First-principles data

Task: estimate the r²SCAN+U result for paramontroseite VO2.
Answer: elastic modulus c44 60.0 GPa, elastic modulus c55 54.1 GPa and elastic modulus c66 139 GPa